GGA-PBEsol run on InGaPBi (space group #156) finished: lowest optical phonon at the zone centre (negative if imaginary) = 33.39 cm⁻¹
vdW-DF run on Al2S3 (space group C2/m), -3% biaxial strain in the (001) plane finished: lowest optical phonon at the zone centre (negative if imaginary) = 42.59 cm⁻¹
SevenNet-0 (machine-learned potential) run on LaPdMnGe2 (space group #119), -1% (110) biaxial strain finished: lowest optical phonon at the zone centre (negative if imaginary) = 55.24 cm⁻¹
r²SCAN run on CoSnF6 (space group #148) finished: lowest optical phonon at the zone centre (negative if imaginary) = 125.9 cm⁻¹